Calculated properties

SG4 gives Pd3AuZn (C2/c) a density of states within about 0.2 eV of the Fermi level of 0.513 states/eV per atom.
LDA+U predicts that the (001) surface of NiTi2O5 (Cmcm) (film thickness 9.8 Å) has an electron affinity of 3.32 eV.
rMS-RPBEl predicts that a (101)-oriented film of CrAl4 (~12 Å slab cut parallel to {215} of the tetragonal parent structure, with In occupying the outermost Al sites) has a magnetic moment of 0.30 μB per atom.
LDA gives Cd substituting for Ga (site 4 of 5) in InGa5P4As2 (Cm) (1 in 15) (remark: doubtful: it includes the strain energy of another functional's geometry) a substitution energy of 1.21 eV.